Computed values

amorphous GeSe2 network, one CH4 molecule, at the limiting aperture of a single model cell, centered 2.5 Å from the closest atom of the undeformed glass, with a nearest contact of 2.51 Å from diffusant H to network Se / transition-state theory on r2SCAN+rVV10 (remark: not checked against measurements; a learned potential made the glass; uncertain by an order of magnitude or more; a real film may be far more permeable) / log10 of the permeability in mol/(m s Pa) (that cell's, dilute gas, 25 °C): -31.2 / log10 of the permeability in mol/(m s Pa) (that cell's, dilute gas, 200 °C): -25.2 / log10 of the permeability in mol/(m s Pa) (that cell's, dilute gas, 400 °C): -22.1
amorphous GeS2 network, one CH4 molecule / transition-state theory on r2SCAN on r2SCAN+rVV10 geometries (remark: not checked against measurements; a learned potential made the glass; uncertain by an order of magnitude or more; a real film may be far more permeable; in some cells the top is approximate, as no saddle converged, or what the saddle joins is unconfirmed, or the barrier is only a lower bound for its path, or one of the path's saddles is unconfirmed, so the barrier may be too low) / log10 of the permeability in mol/(m s Pa) (dilute gas, 25 °C, median over 5 cells): -30.2 / log10 of the permeability in mol/(m s Pa) (dilute gas, 200 °C, median over 5 cells): -24.3 / log10 of the permeability in mol/(m s Pa) (dilute gas, 400 °C, median over 5 cells): -21.2
amorphous GeSe, one H2 molecule, at one cell's bottleneck, in a ring of 9 Ge and 4 Se atoms, centred 1.89 Å from the nearest atom of the undisturbed glass, closest contact H to Ge 2.56 Å / transition-state theory on r2SCAN+rVV10 (remark: not checked against measurements; a learned potential made the glass; a lower path may be missing; uncertain by an order of magnitude or more; a real film may be far more permeable) / log10 of the permeability in mol/(m s Pa) (that cell's, dilute gas, 25 °C): -27.8 / log10 of the permeability in mol/(m s Pa) (that cell's, dilute gas, 200 °C): -22.2 / log10 of the permeability in mol/(m s Pa) (that cell's, dilute gas, 400 °C): -19.3
amorphous CaMgSi2O6 network, one H2O molecule, at one cell's bottleneck, in a ring of 3 Ca, 1 Mg, 2 Si and 6 O atoms, centred 1.14 Å from the nearest atom of the undisturbed glass, closest contact H to O 1.37 Å / transition-state theory on r2SCAN+rVV10 (remark: not checked against measurements; a learned potential made the glass; bonds of the glass change; may hold only below about 10^-7 Pa; for the intact gas, which may also react with the glass; a lower path may be missing; uncertain by an order of magnitude or more; a real film may be far more permeable) / log10 of the permeability in mol/(m s Pa) (that cell's, dilute gas, 25 °C): -39.1